## protolytic elimination of HCl from MoCl4 + HI to form MoCl3I in the gas phase
transition-state theory with Eckart tunneling on PBE0-D3(BJ)//ωB97X-D3(BJ) results
remark: the same calculation in ωB97M-V missed its lab check on rates
log₁₀ of the second-order rate constant (cm³ molecule⁻¹ s⁻¹) in the infinite-pressure limit at 100 °C: -20.0
log₁₀ of the second-order rate constant (cm³ molecule⁻¹ s⁻¹) in the infinite-pressure limit at 200 °C: -18.4
log₁₀ of the second-order rate constant (cm³ molecule⁻¹ s⁻¹) in the infinite-pressure limit at 300 °C: -17.3
log₁₀ of the second-order rate constant (cm³ molecule⁻¹ s⁻¹) in the infinite-pressure limit at 400 °C: -16.5